Ni₂PI (Cm) by LDA (remark: doubtful: it includes the strain energy of another functional's geometry) -> enthalpy of formation -0.28 eV/atom
β-gallium(II) selenide by LDA (remark: doubtful: it includes the strain energy of another functional's geometry) -> enthalpy of formation -0.53 eV/atom; vs experiment: GaSe (phase not stated): formation enthalpy -35 kcal/mol, or -0.759 eV/atom (298 K, combustion calorimetry)
PtNi3GeSi3 (Pm) by r²SCAN (remark: doubtful: it includes the strain energy of another functional's geometry) -> enthalpy of formation -0.47 eV/atom
AuGaTe₂ (P3m1) by PBEsol (remark: doubtful: it includes the strain energy of another functional's geometry) -> enthalpy of formation 0.03 eV/atom
H₂Zn₄AsPO₁₀ (P1) by PBE (remark: doubtful: it includes the strain energy of another functional's geometry) -> enthalpy of formation -1.52 eV/atom
theta-Al2O3 (C2/m) by LDA -> enthalpy of formation -3.35 eV/atom; vs experiment: Al2O3 (rhombohedral, R-3c): formation enthalpy -1675.7 kJ/mol (298 K)
WMoGeSi3 (Pm) by PET-MAD-S 1.6 (machine-learned potential) -> enthalpy of formation -0.27 eV/atom
Li₄CdP₂ (R3̄m) by PBE+D3(BJ) (remark: doubtful: it includes the strain energy of another functional's geometry) -> enthalpy of formation -0.54 eV/atom
ordered Si₀.₅Ge₂.₅N₄ (I4̄) by WC (remark: doubtful: it includes the strain energy of another functional's geometry) -> enthalpy of formation -0.23 eV/atom
NbWS₄ (Cm), nanosheet, 1 monolayer by optB88-vdW -> enthalpy of formation -1.06 eV/atom
CuZnSn (Fmmm) by PBE -> enthalpy of formation 0.04 eV/atom
Cs₂Ge₂I₂ClBr₃ (P1) by LDA -> enthalpy of formation -1.35 eV/atom